{"compound": "the reaction NHNH* → NHN* + H* on W(110)", "method": "RPBE//rev-vdW-DF2", "remark": "not checked against measurements", "reaction energy relative to isolated adsorbed species, without coadsorbate interactions [eV]": -0.48}
{"compound": "the reaction MoO2Br2* + Si* → MoO2Br* + SiBr* on Mo(321)", "method": "r2SCAN+rVV10//rev-vdW-DF2", "remark": "this method puts whole depositions too far uphill", "reaction energy relative to isolated adsorbed species, without coadsorbate interactions [eV]": 1.78}
{"compound": "reaction cyclo[CH2CHCHCHCHCH]* → C6H6* + H* on Mo/N-terminated β-Mo2N(001)", "method": "r2SCAN+rVV10//rev-vdW-DF2", "remark": "not checked against measurements", "reaction energy relative to isolated adsorbed species, without coadsorbate interactions [eV]": -0.68}
{"compound": "reaction Si3H8* + Br* → SiH3SiH2SiH2* + HBr* on Si-terminated NbSi2(10-12)", "method": "rev-vdW-DF2", "remark": "not checked against measurements", "reaction energy relative to isolated adsorbed species, without coadsorbate interactions [eV]": 0.98}
{"compound": "reaction cyclo[CH(SiCl3)CHCHCHCH]* → cyclo[CH(SiCl2)CHCHCHCH]* + Cl* on Si-terminated C49-TiSi2(021) (axes a < c < b)", "method": "rev-vdW-DF2", "remark": "not checked against measurements", "reaction energy relative to isolated adsorbed species, without coadsorbate interactions [eV]": -0.82}
{"compound": "loss of one Cl atom from adsorbed Al(CH3)ClI to the surface, forming Al(CH3)I* and Cl*, on Al-terminated CuAl2(001) (θ phase)", "method": "rev-vdW-DF2", "remark": "this method puts whole depositions too far uphill", "reaction energy relative to isolated adsorbed species, without coadsorbate interactions [eV]": 0.13}
{"compound": "decomposition step of surface-bound cyclic C(O)CCHCHCHCHCHCH to cyclic C(O)CCCHCHCHCHCH plus adsorbed H on Cu(111)", "method": "rev-vdW-DF2", "remark": "not checked against measurements", "reaction energy relative to isolated adsorbed species, without coadsorbate interactions [eV]": 0.66}
{"compound": "the reaction CH2N(C)CHC* → CH2NC* + CHC* on Ni-terminated δ-Ni2Si(100) (axes b < a < c)", "method": "rev-vdW-DF2", "remark": "not checked against measurements", "reaction energy relative to isolated adsorbed species, without coadsorbate interactions [eV]": -0.50}